| Crystal | Case | Functional | Remark | Piezoelectric constant e33 [C/m²] | Piezoelectric constant e31 [C/m²] | Piezoelectric constant e32 [C/m²] | Piezoelectric constant e15 [C/m²] | Piezoelectric constant e24 [C/m²] |
|---|---|---|---|---|---|---|---|---|
| polar orthorhombic (Pca21) ZrO2 with Cr on 12.5% of the cation sites and compensating vacancies on 3.12% of the O sites | stress-free, one quasi-random Zr28Cr4O62 cell, single domain, axis 1 the long one and 3 along the polarization as counted from fluorite | LDA | not checked against measurements | -1.21 | -0.51 | -1.37 | 0.01 | 0.73 |